Computed values

Task: estimate the r²SCAN+rVV10 result for monoclinic La<sub>6</sub>Rh<sub>2</sub>IrTe<sub>3</sub> (C2/m).
Answer: imaginary part of the interband dielectric function at 3 eV 14 and imaginary part of the interband dielectric function at 5 eV 9.5

Task: estimate the r²SCAN result for cubic ZrRuIrIn (F-43m).
Answer: unscreened plasma frequency 1.35 eV, √⟨v_F²⟩ 3.83 ×10⁵ m/s and bulk resistivity × electron mean free path 119 ×10⁻¹⁶ Ω m²

Q: What does r²SCAN give for Ca2Ru3Ir2B4 (Fmmm)?
A: The dip position in the reflection spectrum is 530 nm and the minimum reflectance of the dip is 36 %.

Task: estimate the r²SCAN result for rhombohedral Ni<sub>5</sub>Cu<sub>3</sub> (R-3m).
Answer: shear modulus G 83.8 GPa, Young's modulus of elasticity 220 GPa, Poisson ratio 0.32, density 9.31 g/cc, B 200 GPa and universal anisotropic index 1.4

Task: estimate the HSE result for C24H32CuN4O6 (P-1).
Answer: computed minimum direct energy gap 3.91 eV

Q: What does r²SCAN give for tetragonal MgCu<sub>4</sub>As<sub>2</sub> (P4<sub>2</sub>/mnm)?
A: The unscreened plasma frequency is 3.20 eV, the √⟨v_F²⟩ is 6.02 ×10⁵ m/s, the bulk resistivity × electron mean free path is 30.3 ×10⁻¹⁶ Ω m², the ω<sub>p</sub>,min is 2.56 eV, the plasma frequency along the direction where it is highest is 4.20 eV and the resistivity–mean free path product along the best axis is 17.8 ×10⁻¹⁶ Ω m².

Q: What does r²SCAN give for tetragonal Hf<sub>2</sub>Fe (I4/mcm)?
A: The avg. Bader vol. (Hf) is 17.4 Å³ and the avg. Bader vol. (Fe) is 19.5 Å³.

Task: estimate the r²SCAN result for orthorhombic TiP<sub>2</sub>S<sub>6</sub> (Fdd2).
Answer: electron effective mass m<sub>e</sub>* along the c direction 2.1 mₑ, effective mass of electrons along the crystallographic b axis 7.2 mₑ and m<sub>e</sub>*[100] 11 mₑ

Task: estimate the r²SCAN result for cubic Hf<sub>4</sub>Ir<sub>7</sub>Ge<sub>6</sub> (Im-3m).
Answer: volume per atom 15.9 Å3/atom

Q: What does r²SCAN give for tetragonal copper iron sulfide (I-42d)?
A: The zz component of the Cu electric-field-gradient tensor in its principal axis system is 0.87 ×10²¹ V/m², the Cu quadrupolar asymmetry parameter η<sub>Q</sub> is 0.00, the modulus of the copper nuclear quadrupole coupling e²Qq/h is 4.63 MHz, the highest pure quadrupole resonance frequency of copper is 2.32 MHz, the zz component of the Fe electric-field-gradient tensor in its principal axis system is 0.097 ×10²¹ V/m² and the Fe quadrupolar asymmetry parameter η<sub>Q</sub> is 0.00.

Task: estimate the r²SCAN result for cubic La<sub>7</sub>Sb (Fm-3m).
Answer: La 5d projected DOS at the Fermi level (states/eV per La atom) 0.89, La 4f projected DOS at the Fermi level (states/eV per La atom) 0.098, Sb 5s projected DOS at the Fermi level (states/eV per Sb atom) 0.005 and Sb 5p projected DOS at the Fermi level (states/eV per Sb atom) 0.18

Task: estimate the r²SCAN shifted to the HSE06 gap with spin–orbit coupling result for Ca2Pb3(AsO4)3Cl (P63/m).
Answer: static refractive index n(0) 1.99, high-frequency dielectric constant ε<sub>∞</sub> 3.95, n at 589 nm 2.04, birefringence in the long-wavelength limit 0.020, 589 nm birefringence 0.024 and Abbe number 26
Experiment gives it a refractive index of 2.03 (hedyphane, single crystal, at 589 nm, in the basal plane, natural Sr-bearing sample) and a size of the birefringence of 0.01 (hedyphane, single crystal, at 589 nm).

Q: What does r²SCAN+U+rVV10 give for Na2HgMnI6 (R3)?
A: The effective mass of conduction electrons within the a–b plane is 2.5 mₑ.

Q: What does r²SCAN+rVV10 give for tetragonal ReOBr<sub>4</sub> (I4/m)?
A: The E<sub>form</sub> is -0.67 eV/atom.

Q: What does r²SCAN give for AuNb₂N (Cmcm, #63)?
A: The dip position in the reflection spectrum is 430 nm and the minimum reflectance of the dip is 52 %.

Q: What does r²SCAN give for orthorhombic La<sub>3</sub>ScO<sub>6</sub> (Cmc2<sub>1</sub>)?
A: The shear modulus G is 46.4 GPa, the Young's modulus of elasticity is 123 GPa, the Poisson ratio is 0.32, the density is 5.68 g/cc, the B is 116 GPa and the universal anisotropic index is 0.38.